At the r²SCAN level, cubic GaPdSn(111) in F-43m (remark: on the Ga side of (111), O next to Ga, H to Ga and Pd) shows a dissociative chemisorption energy of H2O with fragments on neighbouring sites at the r²SCAN level of -0.35 eV. According to r²SCAN, orthorhombic AlMnTa(121) in Imma (remark: on (121), O next to Mn, H to Ta) has a dissociative chemisorption energy of H2O with fragments on neighbouring sites at the r²SCAN level of -1.79 eV.